Computed values

## MgSc2Pt2 (P4/mbm), (100) surface, 7.5 Å film
DFT (r2SCAN) results
surface energy γ: 1.60 J m⁻²

## Au2CuSn4 (No. 12), (001) face, slab thickness = 11.7 Å
hybrid DFT (HSE06) results
calculated energy gap: 0.00 eV

## Nb3Si2 (P4/mbm), Re substituting for Si, 1 in 12
DFT (r2SCAN) results
substitution energy E_sub: 2.43 eV

## BaNi2Si (No. 194), (10-10) face, slab thickness = 13.9 Å
r2SCAN+rVV10 results
surface energy γ: 1.52 J m⁻²